When Al diffusion along the Σ5 (210)[001] symmetric tilt grain boundary in fcc Ir is calculated with RPBE (remark: the same calculation in r2SCAN missed its lab check), the segregation energy from its most stable site in bulk Ir (negative if bound) is -0.39 eV.